First-principles data

[LC-ωPBE-D3(BJ)/SMD//B3LYP-D4] breaking of the silicon-silicon bond in SiF3-SiH2OH (a molecular model of silicon) by the F⁻ ion in water, with 3 extra explicit water molecules and 1 M etchant, via an associative route (remark: this method missed its lab check): Gibbs free energy of the reactant complex relative to the separated reactants at 25 °C = 10.2 kJ/mol, G(TS1) − G(separated reactants) for Si–F formation at 25 °C = 11.9 kJ/mol, free energy of intermediate 1 (adduct) at 25 °C with respect to the separated reactants = -24.6 kJ/mol, Gibbs energy of the second transition state relative to the separated reactants (Si-O forms, Si-Si breaks and H transfer, 25 °C) = 75.9 kJ/mol, relative free energy of the bond-cleaved second intermediate bearing a new group on its center (25 °C, sum of isolated reactants set to zero) = 46.8 kJ/mol, Gibbs free energy of TS3 (4 H transfers) relative to the separated reactants at 25 °C = 51.8 kJ/mol
[ωB97M-V/C-PCM//B3LYP-D4] the aqueous cleavage of the Si-N bond of Si(OH)3-N(SiH3)2 (a cluster model of silicon nitride) by HF with H3O⁺, 3 further explicit waters, etchant at 1 mol/L, its parts already together, associative path (remark: this method missed its lab check): Gibbs free energy of the reactant complex relative to the separated reactants at 25 °C = 17.7 kJ/mol
[ωB97M-V/SMD//B3LYP-D4] the aqueous cleavage of the Si-Br bond of Si(SiH3)3-Br (a cluster model of silicon after a halogen's etch) by HF2⁻, 1 further explicit water, etchant at 1 mol/L, associative path (remark: this method missed its lab check; with so few waters the separated reactants lie too high, so the etchant seems too reactive): Gibbs free energy of the reactant complex relative to the separated reactants at 25 °C = 29.5 kJ/mol, G_rel of the intermediate (adduct, 25 °C, separated reactants as reference) = -15.3 kJ/mol, Gibbs free energy of the product complex relative to the separated reactants at 25 °C = -34.1 kJ/mol
[LC-ωPBE-D3(BJ)/SMD//B3LYP-D4] the aqueous cleavage of the Si-Si bond of SiF3-SiH3 (a cluster model of silicon) by water (helped by H3PO4), 3 further explicit waters, etchant at 1 mol/L, associative path (remark: this method missed its lab check): Gibbs free energy of the reactant complex relative to the separated reactants at 25 °C = 18.8 kJ/mol, G(TS1) − ΣG(isolated reactants) at 25 °C (Si–O bond formation and 2 H transfers) = 38.1 kJ/mol, G_rel of the intermediate (adduct, 25 °C, separated reactants as reference) = 16.3 kJ/mol, G_rel of TS2 (Si–Si scission + 2 H transfers, 25 °C, zero at isolated reactants) = 130.4 kJ/mol, Gibbs free energy of the product complex relative to the separated reactants at 25 °C = -81.0 kJ/mol